Crystal & Symmetry & Case & Method & Remark & Result & measured \\
\hline
monoclinic Sn$_{4}$S$_{6}$TeSe & Pm, no. 6 & cell parameters taken from W$_{4}$S$_{6}$TeSe & r2SCAN+D3(BJ) & - & density of states within about 0.4 eV of the Fermi level 0.326 states/eV per atom & - \\
tetragonal Bi$_{2}$Na$_{2}$O$_{2}$SSe & P4mm, no. 99 & - & SevenNet-l3i5+D3(BJ) (machine-learned potential) & - & elastic constant C44 21.03 GPa; Poisson's ratio (Hill average) 0.340; longitudinal speed of sound in a polycrystal 4.047 km/s; transverse speed of sound in a polycrystal 1.995 km/s; elastic Debye temperature 251.0 K & - \\
InGaAl3Sb5 & Cm & +0.8% biaxial strain in the (001) plane & r2SCAN+rVV10 & - & hole mass (harmonic mean over directions) 0.148 m_e & - \\
CsAgGeF6 & P312 & - & r2SCAN & - & electron effective mass 0.63 electron masses & - \\
orthorhombic GaS & Pnnm, no. 58 & relaxed from the Pnnm structure & HSE06+BSE & - & refractive index at 589 nm with excitons 3.172 & GaS (P63/mmc): refractive index = 2.715 (at 633 nm) \\
orthorhombic Zn$_{4}$RhIrCa$_{2}$ & Amm2, no. 38 & - & r2SCAN & - & formation energy -0.41 eV per atom & - \\
monoclinic Ta$_{2}$BaS$_{6}$ & C2/m, no. 12 & biaxially strained by +1% in the (100) plane & HSE06 & - & volume 27.3 Å³ per atom & - \\
rhombohedral InSc$_{2}$P & R-3m, no. 166 & - & GAM & - & formation energy -0.56 eV per atom & - \\
monoclinic Sn$_{2}$AgNi$_{3}$Sb & Cm, no. 8 & P = 16 GPa & PBEsol & - & density of states within about 0.2 eV of the Fermi level 0.399 states/eV per atom & - \\
orthorhombic GaAlMn$_{2}$Ge$_{2}$ & Imma, no. 74 & ↑↓↑↓ spin stacking of (110) planes & MVS & - & magnetic moment 0.00 μB per atom & - \\
rhombohedral SrB$_{2}$PbO$_{6}$ & R-3, no. 148 & - & BLYP & - & volume 13.8 Å³ per atom & - \\
tetragonal HfSiO$_{4}$ & I4$_{1}$/amd, no. 141 & uniaxial strain ε = +0.75% along [110] & r2SCAN & - & theoretical band gap 6.00 eV & unstrained HfSiO4 (amorphous): band gap = 6.0 eV \\
CTe2 & Pbcn & - & HSE06+D3(BJ) & - & theoretical smallest direct gap 1.430 eV & - \\
NbAlN & P4/nmm & - & HSE06 & doubtful: the cell is unstable against strain in DFT & bulk modulus 158 GPa & - \\
stibivanite-2M (Sb$_{2}$VO$_{5}$) & - & ferromagnetic & PBEsol & - & theoretical band gap 0.47 eV & - \\
tetragonal AlGa$_{2}$BiN$_{4}$ & I-4, no. 82 & - & PBEsol & - & electron effective mass 0.54 electron masses & - \\
Ga2GeO5 & C2/c & - & r2SCAN & - & electron effective mass 0.27 electron masses & - \\
cubic CuTa & Pm-3m, no. 221 & - & PBEsol & - & volume 14.7 Å³ per atom & - \\
tetragonal AuCuCs$_{2}$Cl$_{2}$Br$_{4}$ & I4/mmm, no. 139 & uniaxial strain ε = -3% along [100] & HSE06 & - & theoretical band gap 1.23 eV & - \\
monoclinic SnVS$_{2}$Se$_{2}$ & Pm, no. 6 & biaxially strained by +4.5% in the (100) plane & rev-vdW-DF2 & - & volume 22.7 Å³ per atom & - \\
trigonal GaTlSSe & P3m1, no. 156 & uniaxial strain ε = +1.5% along [1-100] & r2SCAN+D3(BJ) & - & volume 25.8 Å³ per atom & - \\
tetragonal Au$_{2}$MgF$_{12}$ & P-4m2, no. 115 & P = 0.5 GPa & PET-OMat-S+D3(BJ) (machine-learned potential) & - & volume 15.3 Å³ per atom & - \\
rhombohedral RbBrCl$_{2}$ & R-3m, no. 166 & +2% (0001) biaxial strain, out-of-plane dimension fixed & r2SCAN & - & energy relative to the unstrained cell 1.822 meV/atom; mean in-plane stress, positive in tension 0.591 GPa & - \\
rhombohedral Ag$_{3}$Na$_{3}$As$_{2}$ & R-3m, no. 166 & - & B1WC & - & theoretical smallest direct gap 1.292 eV & - \\
tetragonal ScRuBi$_{2}$O$_{6}$ & P4/mmm, no. 123 & - & LDA & doubtful: it includes the strain energy of another functional's geometry & formation energy -1.87 eV per atom & - \\
GeSiO4 & Fdd2 & -1.5% uniaxial strain along [001] & MS0 & - & hole mass (harmonic mean over directions) 2.950 m_e & - \\
orthorhombic VOF$_{3}$ & Aem2, no. 39 & - & rev-vdW-DF2 & - & lattice constant b 8.177 Å; density 3.243 g/cm³; mean distance to the nearest neighbour 1.704 Å & VOF3 (phase not stated): density = 2.459 g/cm³ (293 K, pycnometry) \\
orthorhombic Ru$_{2}$SrGeAs & Fmm2, no. 42 & I4mm configuration & PBEsol & doubtful: it relaxed to a cell whose proportions differ from the given one's by over 8% & theoretical band gap 0.00 eV & - \\
cubic TaAlBa$_{2}$O$_{6}$ & Fm-3m, no. 225 & - & SevenNet-0 (machine-learned potential) & - & shear modulus (Hill average) 80.94 GPa; Young's modulus (Hill average) 206.9 GPa; Poisson's ratio (Hill average) 0.278; longitudinal speed of sound in a polycrystal 5.989 km/s; transverse speed of sound in a polycrystal 3.321 km/s; elastic Debye temperature 467.3 K & - \\
tetragonal CuO$_{2}$ & I4$_{1}$/amd, no. 141 & - & LDA & - & formation energy -0.23 eV per atom & - \\
tetragonal Na$_{2}$K$_{2}$PoTe & P4/nmm, no. 129 & - & DD-RSH-CAM & - & theoretical band gap 2.73 eV & - \\
triclinic BiScS$_{3}$ & P-1, no. 2 & ordered, space group P-1, 75% unlike pairs & PET-OMat-S (machine-learned potential) & - & formation energy -1.07 eV per atom & - \\